Simulation summary

LAK on r2SCAN geometries predicts that an O atom (bonded to 2 In and 1 Ga; 2.40 Å from the defect) at an O vacancy (charge 0; the missing O was bonded to 1 In and 2 Ga; nearest metals In at 1.6 Å, Ga at 1.7 Å, Ga at 2.9 Å, In at 3.1 Å and Zn at 3.4 Å) in a-InGaZnO (In:Ga:Zn = 1:2:1) (remark: such values missed their lab check; a learned potential made the glass; includes a lasting rearrangement of the glass) has a ¹⁷O C_Q of -3.73 MHz.

DFT (r2SCAN) predicts that an O atom (bonded to 1 In and 2 Ga; 3.02 Å from the defect) at interstitial H (charge -1; as H on metal; nearest metals Ga at 1.5 Å, Ga at 2.2 Å, Ga at 2.8 Å, Ga at 3.1 Å and Ga at 3.7 Å) in amorphous In-Ga mixed oxide with a molar In-to-Ga ratio of 1:2 (remark: such values missed their lab check; a learned potential made the glass; usually not the lowest form at this charge; includes a lasting rearrangement of the glass) has a ¹⁷O C_Q of 3.85 MHz and a η_Q of 0.78.

LAK on r2SCAN geometries gives an O atom (bonded to 3 Ga; 2.58 Å from the defect) at an O vacancy holding two H (charge 0; as two H on metals; the missing O was bonded to 3 Ga; nearest metals Ga at 1.6 Å, Ga at 1.8 Å, Ga at 2.7 Å, Ga at 2.8 Å and Ga at 3.4 Å) in amorphous Ga2O3 (remark: such values missed their lab check; a learned potential made the glass) a ¹⁷O C_Q of 6.44 MHz.

LAK on r2SCAN geometries predicts that an O atom (bonded to 2 In and 1 Ga; 3.30 Å from the defect) at an O vacancy holding two H (charge +2; as one H on metal and a hydroxyl; the missing O was bonded to 2 In, 1 Ga and 1 Zn; nearest metals Ga at 1.9 Å, In at 2.2 Å, In at 2.6 Å, Zn at 2.6 Å and Zn at 3.5 Å) in a-InGaZnO4 (low density, 4.75 g/cc) (remark: such values missed their lab check; a learned potential made the glass) has a ¹⁷O C_Q of -4.99 MHz.

HSE06 on r2SCAN geometries predicts that an O atom (bonded to 3 In; 3.59 Å from the defect) at interstitial H (charge +1; as a hydroxyl; nearest metals Zn at 2.7 Å, In at 2.7 Å, In at 2.9 Å, Zn at 3.0 Å and In at 3.2 Å) in amorphous In-Zn mixed oxide with a molar In-to-Zn ratio of 2:1 (remark: such values missed their lab check; a learned potential made the glass) has a ¹⁷O C_Q of 3.65 MHz.

r2SCAN with semicore states predicts that an O atom (bonded to 1 In and 3 Zn at 1.91 to 2.25 Å) in a-InGaZnO (In:Ga:Zn = 1:1:4) (defect-free, melt-quenched sample 2) (remark: such values missed their lab check; a learned potential made the glass; the sign means little, as η is near 1) has a ¹⁷O C_Q of 0.84 MHz.

LAK on r2SCAN geometries predicts that an O atom (bonded to 3 In; 3.08 Å from the defect) at an O vacancy holding two H (charge +2; as one H on metal and a hydroxyl; the missing O was bonded to 2 In and 1 Ga; nearest metals In at 2.1 Å, In at 2.4 Å, Ga at 2.4 Å, Ga at 3.2 Å and Zn at 3.5 Å) in amorphous In-Ga-Zn oxide (In:Ga:Zn = 3:1:2) (remark: such values missed their lab check; a learned potential made the glass) has a ¹⁷O C_Q of 5.56 MHz.

HSE06 on r2SCAN geometries gives an O atom (bonded to 2 In and 1 Ga at 1.90 to 2.10 Å) in amorphous In-Ga mixed oxide with a molar In-to-Ga ratio of 1:1 (defect-free, melt-quenched sample 1) (remark: such values missed their lab check; a learned potential made the glass) a ¹⁷O C_Q of 5.47 MHz.

DFT (r2SCAN) predicts that an O atom (neighbours Ga at 1.81 Å (which has 4 O), In at 2.11 Å (5 O), In at 2.16 Å (5 O); 2.63 Å from the defect) at interstitial H (charge -1; as H on metal; nearest metals In at 1.8 Å, In at 2.0 Å, In at 3.0 Å, Ga at 3.0 Å and Zn at 3.2 Å) in amorphous In-Ga-Zn oxide (In:Ga:Zn = 2:1:2) (remark: such values missed their lab check; a learned potential made the glass; usually not the lowest form at this charge) has a ¹⁷O C_Q of 4.16 MHz and a η_Q of 0.49.

LAK on r2SCAN geometries predicts that an O atom (bonded to 1 In and 2 Ga; 2.72 Å from the defect) at interstitial H (charge -1; as H on metal; nearest metals Ga at 1.5 Å, In at 2.3 Å, In at 2.5 Å, In at 3.3 Å and Ga at 3.4 Å) in amorphous In-Ga mixed oxide with a molar In-to-Ga ratio of 3:1 (remark: such values missed their lab check; a learned potential made the glass; usually not the lowest form at this charge; includes a lasting rearrangement of the glass) has a ¹⁷O C_Q of 4.92 MHz.

DFT (r2SCAN) predicts that an O atom (bonded to 1 In and 2 Ga; to 1 In and 3 Ga without the defect; 3.88 Å from the defect) at interstitial H (charge -1; as a hydroxyl; nearest metals Ga at 2.3 Å, Zn at 2.5 Å, Ga at 2.8 Å, Zn at 2.8 Å and Ga at 2.9 Å) in amorphous In-Ga-Zn oxide (In:Ga:Zn = 1:3:2) (remark: such values missed their lab check; a learned potential made the glass; metals trap two of the electrons, and in HSE06 such forms are almost never as stable as charge +1; the sign means little, as η is near 1) has a ¹⁷O C_Q of -1.55 MHz and a η_Q of 0.94.

LAK on r2SCAN geometries predicts that an O atom (bonded to 2 In and 1 Ga; to 2 In, 1 Ga and 1 Zn without the defect; 3.91 Å from the defect) at interstitial H (charge +1; as a hydroxyl; nearest metals Ga at 2.3 Å, In at 2.4 Å, Ga at 2.5 Å, Ga at 2.8 Å and In at 3.0 Å) in a-InGaZnO (In:Ga:Zn = 2:1:1) (remark: such values missed their lab check; a learned potential made the glass) has a ¹⁷O C_Q of 5.09 MHz.